Calculated properties

Crystal; Space group; System; Theory; Remark; Result
tetragonal MoSi2; I4/mmm; sulfur diffusing interstitially, along the fastest axis, which lies in the (001) plane, S2 pressure of 1 bar, dilute-solution approximation, ignoring compound phases; r2SCAN+rVV10 + harmonic transition-state theory on rescaled r2SCAN geometries and vibrations; not checked against measurements; "log10 of the permeability in atoms/(m s) (100 °C) -75.6; log10 of the permeability in atoms/(m s) (400 °C) -34.3; log10 of the permeability in atoms/(m s) (800 °C) -15.0"
Si3Ge (P-4m2) with Ti on 2.08% of the Si sites (7.5×10²⁰ cm⁻³); -; ordered alloy, periodic array of neutral dopants, site beside 2 Si and 2 Ge, at the undoped r2SCAN lattice, no spin-orbit coupling; r²SCAN; not checked against measurements; "shift of the valence band edge on doping (aligned at the host's cores) -0.121 eV; spectral weight kept by the valence band edge 88 %; share of the valence band edge on Ti 14 %; shift of the conduction band edge on doping (aligned at the host's cores) 0.070 eV; spectral weight kept by the conduction band edge 87 %; share of the conduction band edge on Ti 1.3 %"
HfO2; Pca21; Sc on Hf's site, charge 0, spin 1/2, about C1 symmetry, nucleus: O with 3 Hf at 2.10 to 2.19 Å and 1 Sc at 2.31 Å, 2.77 Å from the atom with the most spin; PBEsol on HSE06 geometries; "a lower, rearranged state exists; the electron may be partly the host's own"; "isotropic ¹⁷O hyperfine coupling a -0.94 MHz; axial ¹⁷O hyperfine coupling b (A∥ = a + 2b) -3.72 MHz; quadrupole coupling eQVzz/h of ¹⁷O -1.43 MHz; net spin on the atom (in its Voronoi cell) 0.022 electrons"
amorphous phase of In-Ga-Zn-O with 3:1:1 cation stoichiometry; -; In atom (bonded to 5 O at 2.03 to 2.27 Å), no defects, quench #5; HSE06 on r2SCAN geometries; "such values missed their lab check, which had only other elements; a learned potential made the glass"; quadrupole coupling C_Q of ¹¹⁵In -228 MHz
hydroxylated α-cristobalite SiO2(101) (single silanols, 4.9 OH/nm²); -; "reaction O-GeCl3* + H2O → O-GeCl2(OH)* + HCl (co-reactant's ligand exchange; following O-H* + GeCl4 → O-GeCl3* + HCl; the grafted Ge is bonded to one O of the surface), 1.63 nm² surface cell"; r2SCAN+rVV10; -; "calculated gap of the thin slab with its surface states (before the step) 5.14 eV; calculated gap of the thin slab with its surface states (at the transition state) 4.49 eV; calculated gap of the thin slab with its surface states (after the step, with any gaseous product gone) 5.52 eV"
a Ga dangling bond (backed by three N) near the interface of HfO2 on GaN(0001); -; 0.7 Å into the GaN from interface 1, the Ga face, (0001), of GaN against HfO2, total charge 0, reaction: Ga-H + H2O → Ga-OH + H2; RPBE + transition-state theory with a kT/h prefactor; "one path at one site in one model; not checked against measurements"; "log10 of the zero-point-corrected forward rate per second (at 125 °C) 0.2; log10 of the zero-point-corrected forward rate per second (at 400 °C) 5.6; log10 of the zero-point-corrected reverse rate per second (at 125 °C) -0.8; log10 of the zero-point-corrected reverse rate per second (at 400 °C) 5.1"
a bilayer of ZrSSe (Se-Zr-S from the bottom) on GaSe in AbbA CbA stacking; -; sites lettered from the bottom, anions in capitals, strained to a common lattice; r2SCAN+rVV10; not checked against measurements; "energy relative to AbbA BaC stacking -12.82 meV per unit cell; interlayer spacing between the facing atomic planes 3.160 Å; electrostatic potential step (vacuum above minus below) -22.1 mV; interlayer shear mode of rigid layers 16.4 cm-1; interlayer breathing mode of rigid layers 29.2 cm-1; electron transfer from the lower layer to the upper 2.22 ×10¹² cm⁻²"
cubic AlIr; Pm-3m; vacancy-mediated migration of gold, substitutional on the Al site, paired with V_Al; RPBE on r2SCAN geometries; "not checked against measurements; activation energies built on it missed their lab check"; "migration barrier (in all three dimensions) 2.15 eV; top of the highest hop in which the guest moves (above the lowest guest-vacancy pair) 2.15 eV"